Q: What does HSE06 on r²SCAN+rVV10 geometries give for a free-standing HfO2 slab (parent phase: polar orthorhombic Pca21, orientation: (011), cation layers: 8) (polar axis along c, under +3% biaxial strain, 1 OH⁻ adsorbed on the positive surface and 1 H⁺ on the negative surface per 39 Å² cell) (remark: this method missed its lab check; sensitive to the arrangement of H; the k-mesh can miss a band edge)?
A: The IP (bulk VBM, P⁺ surface) is 8.41 eV and the depth of the bulk valence band maximum below the vacuum level of the negative polar face is 6.42 eV.

Q: What does one-shot HSE06 on r²SCAN+rVV10 orbitals and geometries give for a slab model of the antipolar orthorhombic Pbca Hf0.5Zr0.5O2 (001) surface (free-standing, 6 cation layers) (indexed on a 10.0 × 5.2 × 5.1 Å cell, Hf and Zr in alternate planes, in-plane lattice relaxed, with areas as cut, bare) (remark: not checked against measurements; the k-mesh can miss a band edge)?
A: The average ionization potential of the two surfaces is 7.82 eV, the E_ea averaged over the two sides is 2.72 eV and the calculated bandgap energy (counting any surface states) is 5.11 eV.

Task: estimate the r²SCAN+rVV10 result for a free-standing (001) film of 6 cation layers cut from anatase (I41/amd) TiO2 (2×2 cell, with 1 × (3 O replaced by 2 N) on each face per 57 Å² cell) (remark: the same calculation in HSE06 missed its lab check; the k-mesh can miss a band edge).
Answer: depth of the bulk valence band maximum below the average of the two surface vacuum levels 7.28 eV

Task: estimate the one-shot HSE06 on r²SCAN+rVV10 orbitals and geometries result for an unsupported 16-cation-layer slab model of the rutile (P42/mnm) SnO2 (001) surface (clean slab) (remark: this method missed its lab check; the k-mesh can miss a band edge).
Answer: depth of the bulk valence band maximum below the average of the two surface vacuum levels 7.47 eV

Task: estimate the HSE06 on r²SCAN+rVV10 geometries result for a free-standing (100) slab of nonpolar orthorhombic (Pbcn) ZrO2 with 6 cation layers (indices defined for lattice constants 5.0, 5.6, 5.2 Å, nothing adsorbed) (remark: this method missed its lab check; the Pbcn crystal isn't quite a minimum; it may have no barrier to the lower form; only metastable; the k-mesh can miss a band edge).
Answer: bulk-referenced ionization potential on the side with the higher vacuum level 8.95 eV and ionisation energy from the bulk band edge (face with the lower vacuum level) 8.95 eV

Q: What does r²SCAN+rVV10 give for a freestanding (010)-oriented film of θ-phase Al2O3 (C2/m, 9 cation layers thick) (indices defined for lattice constants 11.8, 2.9, 5.6 Å, nothing adsorbed) (remark: not checked against measurements; the k-mesh can miss a band edge)?
A: The average ionization potential of the two surfaces is 6.66 eV, the E_ea averaged over the two sides is 3.13 eV and the calculated bandgap energy (counting any surface states) is 3.53 eV.